## TiAg2BaS4 (I222), n-type carriers
HSE06+SOC results
Seebeck coefficient S at T = 600 K and doping concentration 1e+18 cm⁻³: -657 uV/K
Seebeck coefficient S at T = 600 K and doping concentration 1e+19 cm⁻³: -459 uV/K
Seebeck coefficient S at T = 600 K and doping concentration 1e+20 cm⁻³: -269 uV/K
Seebeck coefficient S at T = 600 K and doping concentration 1e+21 cm⁻³: -124 uV/K

## high-temperature LaBO3, n-type carriers
r²SCAN+SOC results
Seebeck coefficient S at T = 600 K and doping concentration 1e+18 cm⁻³: -746 uV/K
Seebeck coefficient S at T = 600 K and doping concentration 1e+19 cm⁻³: -547 uV/K
Seebeck coefficient S at T = 600 K and doping concentration 1e+20 cm⁻³: -350 uV/K
Seebeck coefficient S at T = 600 K and doping concentration 1e+21 cm⁻³: -161 uV/K